Calculated properties

Task: estimate the r²SCAN result for Cs2LiY(BH4)6 (Fm-3).
Answer: strongest infrared line 2303 cm-1, strongest infrared line's intensity 3188 km/mol, total infrared intensity 14324 km/mol and highest polar longitudinal frequency 2510 cm-1

Task: estimate the r²SCAN+U and HSE06 result for Cs2MnSO4F3 (P21/c, No. 14).
Answer: strongest infrared line 1126 cm-1, strongest infrared line's intensity 826 km/mol, total infrared intensity 4601 km/mol and highest polar longitudinal frequency 1234 cm-1